amorphous mixed oxide of indium, gallium and zinc in the atomic proportions 5:1:6, Zn atom (bonded to 4 O; 2.07 Å from the defect) at an O vacancy (charge 0; the missing O was bonded to 4 Zn; nearest metals Zn at 1.6 Å, Zn at 1.6 Å, Zn at 1.7 Å, Zn at 2.1 Å and Ga at 3.5 Å)
functional: LAK on r²SCAN geometries
remark: such values missed their lab check; a learned potential made the glass
quadrupole coupling C_Q of ⁶⁷Zn: 32.2 MHz

amorphous In-Zn oxide (In:Zn = 1:2), Zn atom (with a share of the trapped electrons; neighbours O at 2.01, 2.03 and 2.06 Å; nearest metal Zn at 2.40 Å; 1.91 Å from the defect) at an O vacancy holding one H (charge -1; as H on metal; the missing O was bonded to 1 In and 3 Zn; nearest metals Zn at 1.9 Å, Zn at 2.1 Å, In at 2.3 Å, Zn at 2.4 Å and Zn at 2.8 Å)
functional: LAK on r²SCAN geometries
remark: such values missed their lab check; a learned potential made the glass; it may ionize in a larger cell; metals trap two of the electrons, and in HSE06 such forms are almost never as stable as charge +1
quadrupole coupling C_Q of ⁶⁷Zn: 15.9 MHz
field-gradient asymmetry η: 0.85

non-crystalline InGaZnO4, Zn atom (bonded to 4 O; 2.97 Å from the defect) at an O vacancy with one H 2.2 Å away (charge -1; as H on metal; the missing O was bonded to 1 Ga and 2 Zn; the metals nearest to the vacant site are Zn at 1.6 Å, Ga at 1.7 Å, Zn at 1.7 Å, Zn at 2.7 Å and Zn at 3.3 Å)
functional: HSE06 on r²SCAN geometries
remark: such values missed their lab check; a learned potential made the glass; it may ionize in a larger cell; metals trap two of the electrons, and in HSE06 such forms are almost never as stable as charge +1
quadrupole coupling C_Q of ⁶⁷Zn: 22.6 MHz

amorphous In-Ga-Zn oxide (In:Ga:Zn = 1:4:1), Zn atom (bonded to 4 O at 1.85 to 2.07 Å), defect-free, quenched sample 7
functional: LAK on r²SCAN geometries
remark: such values missed their lab check; a learned potential made the glass
quadrupole coupling C_Q of ⁶⁷Zn: 40.7 MHz

amorphous Ga-Zn mixed oxide with a molar Ga-to-Zn ratio of 1:5, Zn atom (bonded to 4 O; 2.81 Å from the defect) at interstitial H (charge +1; as a hydroxyl; nearest metals Zn at 2.4 Å, Ga at 2.5 Å, Zn at 2.6 Å, Ga at 2.6 Å and Zn at 2.8 Å)
functional: HSE06 on r²SCAN geometries
remark: such values missed their lab check; a learned potential made the glass
quadrupole coupling C_Q of ⁶⁷Zn: 21.8 MHz

amorphous mixed oxide of indium, gallium and zinc in the atomic proportions 3:1:1, Zn atom (bonded to 4 O at 1.91 to 2.02 Å), defect-free quenched configuration #6
functional: LAK on r²SCAN geometries
remark: such values missed their lab check; a learned potential made the glass
quadrupole coupling C_Q of ⁶⁷Zn: 16.2 MHz

amorphous mixed oxide of indium, gallium and zinc in the atomic proportions 3:2:1, Zn atom (bonded to 4 O and 1 H; to 4 O without the defect; 1.83 Å from the defect) at an O vacancy holding one H (charge -1; as H on metal; the missing O was bonded to 1 In, 1 Ga and 1 Zn; nearest metals Zn at 1.9 Å, Ga at 1.9 Å, In at 2.2 Å, Ga at 3.2 Å and In at 3.7 Å)
functional: LAK on r²SCAN geometries
remark: such values missed their lab check; a learned potential made the glass; metals trap two of the electrons, and in HSE06 such forms are almost never as stable as charge +1
quadrupole coupling C_Q of ⁶⁷Zn: -13.2 MHz

amorphous mixed oxide of indium, gallium and zinc in the atomic proportions 1:2:1, Zn atom (bonded to 4 O; to 5 O without the defect; 2.38 Å from the defect) at interstitial H (charge -1; as a hydroxyl; nearest metals Zn at 2.3 Å, Zn at 2.4 Å, Ga at 2.6 Å, Zn at 2.8 Å and Ga at 3.1 Å)
functional: r²SCAN
remark: such values missed their lab check; a learned potential made the glass; metals trap two of the electrons, and in HSE06 such forms are almost never as stable as charge +1; the sign means little, as η is near 1
quadrupole coupling C_Q of ⁶⁷Zn: -17.3 MHz
field-gradient asymmetry η: 0.92

amorphous Ga-Zn mixed oxide with a molar Ga-to-Zn ratio of 1:2, Zn atom (bonded to 4 O; 3.95 Å from the defect) at an O vacancy (charge +2; the missing O was bonded to 1 Ga and 2 Zn; nearest metals Zn at 1.7 Å, Ga at 2.6 Å, Zn at 3.1 Å, Zn at 3.2 Å and Ga at 3.3 Å)
functional: LAK on r²SCAN geometries
remark: such values missed their lab check; a learned potential made the glass
quadrupole coupling C_Q of ⁶⁷Zn: 48.8 MHz

amorphous In-Zn mixed oxide with a molar In-to-Zn ratio of 1:5, Zn atom (bonded to 4 O at 1.92 to 2.44 Å), defect-free quenched configuration #3
functional: r²SCAN with semicore states
remark: such values missed their lab check; a learned potential made the glass
quadrupole coupling C_Q of ⁶⁷Zn: 43.2 MHz

amorphous Ga-Zn mixed oxide with a molar Ga-to-Zn ratio of 1:1, Zn atom (bonded to 4 O at 1.88 to 2.11 Å), defect-free quenched configuration #5
functional: r²SCAN with semicore states
remark: such values missed their lab check; a learned potential made the glass
quadrupole coupling C_Q of ⁶⁷Zn: 22.4 MHz

amorphous In-Zn mixed oxide with a molar In-to-Zn ratio of 2:1, Zn atom (bonded to 4 O; 3.81 Å from the defect) at interstitial H (charge -1; as H on metal; nearest metals In at 1.8 Å, In at 1.9 Å, In at 3.0 Å, In at 3.4 Å and Zn at 3.7 Å)
functional: LAK on r²SCAN geometries
remark: such values missed their lab check; a learned potential made the glass; usually not the lowest form at this charge; includes a lasting rearrangement of the glass
quadrupole coupling C_Q of ⁶⁷Zn: 14.1 MHz

amorphous In-Zn mixed oxide with a molar In-to-Zn ratio of 5:1, Zn atom (bonded to 4 O at 1.89 to 2.09 Å), defect-free quenched configuration #6
functional: LAK on r²SCAN geometries
remark: such values missed their lab check; a learned potential made the glass
quadrupole coupling C_Q of ⁶⁷Zn: -18.6 MHz

amorphous mixed oxide of indium, gallium and zinc in the atomic proportions 1:3:6, Zn atom (bonded to 4 O at 2.00 to 2.11 Å), defect-free quenched configuration #5
functional: r²SCAN with semicore states
remark: such values missed their lab check; a learned potential made the glass
quadrupole coupling C_Q of ⁶⁷Zn: 26.7 MHz

amorphous mixed oxide of indium, gallium and zinc in the atomic proportions 2:1:3, Zn atom (bonded to 4 O; 3.58 Å from the defect) at an O vacancy holding one H (charge +1; as H on metal; the missing O was bonded to 1 Ga and 3 Zn; nearest metals Zn at 1.8 Å, Zn at 2.0 Å, Zn at 2.3 Å, Ga at 2.9 Å and Zn at 3.4 Å)
functional: LAK on r²SCAN geometries
remark: such values missed their lab check; a learned potential made the glass
quadrupole coupling C_Q of ⁶⁷Zn: 19.6 MHz

amorphous In-Zn mixed oxide with a molar In-to-Zn ratio of 1:1, Zn atom (bonded to 4 O; 2.99 Å from the defect) at an O vacancy (charge 0; the missing O was bonded to 2 In and 2 Zn; nearest metals In at 1.4 Å, Zn at 1.7 Å, In at 2.6 Å, Zn at 2.7 Å and Zn at 3.0 Å)
functional: LAK on r²SCAN geometries
remark: such values missed their lab check; a learned potential made the glass; it may ionize in a larger cell
quadrupole coupling C_Q of ⁶⁷Zn: 19.3 MHz

amorphous mixed oxide of indium, gallium and zinc in the atomic proportions 1:3:2, Zn atom (neighbours O at 1.95, 1.97 and 2.01 Å; H at 1.72 Å; nearest metal Zn at 2.89 Å; 1.7 Å from the defect) at an O vacancy holding two H (charge 0; as two H on metals; the missing O was bonded to 1 Ga and 3 Zn; nearest metals Zn at 1.7 Å, Zn at 2.0 Å, Ga at 2.3 Å, Zn at 2.9 Å and Ga at 3.2 Å)
functional: LAK on r²SCAN geometries
remark: such values missed their lab check; a learned potential made the glass
quadrupole coupling C_Q of ⁶⁷Zn: -12.5 MHz
field-gradient asymmetry η: 0.11

amorphous In-Zn oxide (In:Zn = 1:3), Zn atom (bonded to 4 O; 3.35 Å from the defect) at an O vacancy holding two H (charge 0; as two H on metals; the missing O was bonded to 4 Zn; nearest metals Zn at 1.7 Å, Zn at 2.0 Å, Zn at 2.5 Å, Zn at 3.1 Å and Zn at 3.4 Å)
functional: HSE06 on r²SCAN geometries
remark: such values missed their lab check; a learned potential made the glass; includes a lasting rearrangement of the glass
quadrupole coupling C_Q of ⁶⁷Zn: -19.8 MHz

amorphous mixed oxide of indium, gallium and zinc in the atomic proportions 4:1:1, Zn atom (bonded to 5 O; 3.50 Å from the defect) at an O vacancy holding one H (charge -1; as H on metal; the missing O was bonded to 3 In; nearest metals In at 1.4 Å, In at 2.2 Å, In at 2.6 Å, In at 3.6 Å and Ga at 3.8 Å)
functional: r²SCAN
remark: such values missed their lab check; a learned potential made the glass; metals trap two of the electrons, and in HSE06 such forms are almost never as stable as charge +1; includes a lasting rearrangement of the glass
quadrupole coupling C_Q of ⁶⁷Zn: 14.6 MHz
field-gradient asymmetry η: 0.38

amorphous Ga-Zn mixed oxide with a molar Ga-to-Zn ratio of 2:1, Zn atom (bonded to 4 O; to 5 O without the defect; 3.17 Å from the defect) at interstitial H (charge +1; as a hydroxyl; nearest metals Zn at 2.4 Å, Ga at 2.4 Å, Ga at 2.5 Å, Zn at 2.6 Å and Ga at 2.7 Å)
functional: HSE06 on r²SCAN geometries
remark: such values missed their lab check; a learned potential made the glass
quadrupole coupling C_Q of ⁶⁷Zn: 20.6 MHz

amorphous In-Ga-Zn oxide (In:Ga:Zn = 2:1:2), Zn atom (bonded to 4 O at 1.99 to 2.09 Å), defect-free, quenched sample 5
functional: LAK on r²SCAN geometries
remark: such values missed their lab check; a learned potential made the glass
quadrupole coupling C_Q of ⁶⁷Zn: -10.7 MHz